DFT results

Task: estimate the HSE06 on r2SCAN+rVV10 geometries result for an m-Hf0.5Zr0.5O2 (010) slab in vacuum (P21/c, 6 cation layers) (alternating Hf/Zr layers, coverage of 1 HCl per 27 Å² surface cell on each side) (remark: not checked against measurements; sensitive to the arrangement of H).
Answer: magnitude of the difference between its faces' vacuum levels 0.05 eV and change in ionisation energy from the bare film (from the bulk band edge, mean of both faces) 0.17 eV

Q: What does PBEsol on r2SCAN+rVV10 geometries give for a free-standing HfO2 slab (parent phase: antipolar orthorhombic Pbca, orientation: (001), cation layers: 6) (planes indexed using lattice constants 10.0, 5.2, 5.0 Å, after adsorption of 2 HF on each face of the 52 Å² cell) (remark: not checked against measurements; sensitive to the arrangement of H)?
A: The magnitude of the difference between its faces' vacuum levels is 0.00 eV.